Calculated properties

monoclinic (P21/c) HfO2 with Mg on 6.25% of the cation sites and compensating vacancies on 3.12% of the O sites, clamped to the polar phase's (001) plane at +2% biaxial strain, in its own lowest orientation, one quasi-random Hf30Mg2O62 cell by r2SCAN+rVV10 -> mean Born dynamical charge of Mg 2.24 e, mean Born dynamical charge of Hf 5.06 e, mean Born dynamical charge of O -2.52 e
polar Pca2₁ HfO2 containing Mg on 3.12% of cation sites together with compensating O-site vacancies on 1.56% of O sites, (111) epitaxial film, +1% biaxial strain, alloy modeled by one Hf31MgO63 SQS by r2SCAN+rVV10 -> mean Born dynamical charge of Mg 2.26 e, mean Born dynamical charge of Hf 5.16 e, mean Born dynamical charge of O -2.58 e